{"formula": "trigonal MoO₈TeZr", "sg": "P3m1", "case": "atomically thin sheet, 1-layer", "xc": "DFT (PBE)", "me* [m₀]": 1.99}
{"formula": "monoclinic HfPtSSe₃", "sg": "Pm", "case": "atomically thin sheet, 1-layer", "xc": "PBE+D3(BJ)", "me* [m₀]": 0.42}
{"formula": "orthorhombic Hf₂InO₆Tl", "sg": "Amm2", "xc": "DFT (PBEsol)", "me* [m₀]": 0.72}
{"formula": "trigonal SSeSi", "sg": "P3m1", "xc": "DFT-LDA", "me* [m₀]": 0.33}
{"formula": "monoclinic AlGa₂N₄Y", "sg": "Pm", "xc": "DFT (PBE)", "me* [m₀]": 0.22}
{"formula": "monoclinic Al₄AsP₃", "sg": "Cm", "xc": "PBE+D3(BJ)", "remark": "doubtful", "me* [m₀]": 0.32}
{"formula": "monoclinic AlGa₃In₄S₄Se₄", "sg": "Pm", "xc": "PBE+rVV10L", "me* [m₀]": 0.13}
{"formula": "rhombohedral AlO₆Sc₃", "sg": "R3", "xc": "DFT (PBE)", "me* [m₀]": 2.38}